Simulation summary

Q: What does hybrid DFT (HSE06) give for a Rb₂SiAs₂(010) slab (No. 72) (top layer Rb, then As, from the bulk band edges)?
A: The E_vac − E_VBM is 2.57 eV.

Task: estimate the hybrid DFT (HSE06) result for CsLiO (No. 64).
Answer: computed band gap energy Eg of the free-standing monolayer 1.78 eV

Task: estimate the r2SCAN on a learned potential's paths result for Sc vacancy hopping in cubic scandium(III) oxide (No. 206) (ion charge: 3, path: the easiest).
Answer: migration energy 2.30 eV

Task: estimate the DFT (r2SCAN) result for the (Al_Mn + Mn_Al) defect complex in Rh₂MnAl (No. 225) (charge: 0).
Answer: E_f (close antisite pair) 0.27 eV

Task: estimate the r2SCAN with HSE06 band edges result for Zr replacing Lu in zircon lutetium vanadate (remark: further charges may be stable).
Answer: number of unpaired spins in charge state +1 0.00 and number of unpaired spins in charge state 0 1

Task: estimate the hybrid DFT (HSE06) result for Si replacing Al in GaAlN₂ (No. 26).
Answer: (+/0) CTL above the VBM 4.33 eV and (+/0) CTL below the CBM 0.04 eV

Q: What does DFT (r2SCAN) give for a Ba₂YAg₅S₆(311̄) slab (No. 12) (top layer S, then Ag, from the bulk band edges)?
A: The electron affinity χ is 3.15 eV.

Task: estimate the DFT (r2SCAN) result for a Ca₅P₃H(101̄1) slab (No. 193) (top layer half a layer of Ca₂H, then P, from the bulk band edges).
Answer: E_vac − E_VBM 3.09 eV